First-principles data

PW6B95-D3(BJ)//ωB97X-D3(BJ) gives the gas-phase formation of SiCl$_2$(OCH$_3$)$_2$ and H$_2$ from SiHCl$_2$OCH$_3$ and CH$_3$OH by protonolysis (remark: the same calculation in ωB97M-V missed its lab check on activation energies) an enthalpy of the singlet transition state relative to the separated reactants at 298 K of 113.1 kJ mol⁻¹.
DFT-PBEsol predicts that the band of the torsion of SH bonded to Ge (one mode per cell) at the reacting site before the step S-H* + HfCl4 → S-HfCl3* + HCl on Ge(100)-(2×1):H,SH (one of each per dimer, SH at the same end of every dimer in a row) (cell area 1.3 nm²) (remark: not checked against measurements) has an IR band intensity per simulation cell (electric field along the surface normal) of 2.5 km/mol.
DFT-r2SCAN gives an O atom (bonded to 2 In and 1 Zn at 1.92 to 2.08 Å) in amorphous In-Zn oxide (In:Zn = 1:2) (defect-free, quenched sample 5) (remark: such values missed their lab check; a learned potential made the glass; the sign means little, as η is near 1) a NQCC C_Q for ¹⁷O of 4.43 MHz and a quadrupolar asymmetry of 0.93.
PBEsol on HSE06 geometries predicts that the (Ca$_\text{Zr}$ + Si$_\text{Zr}$) complex in monoclinic ZrO$_2$ [P2$_1$/c] (charge -1, spin 1/2, about C1 symmetry, nucleus: Zr with 7 O at 2.03 to 2.24 Å, 2.22 Å from the atom with the most spin) (remark: this charge is never the stable one) has a ⁹¹Zr quadrupole coupling constant C$_Q$ of 27.9 MHz and an integrated spin magnetization in the atom's Voronoi volume of -0.006 electrons.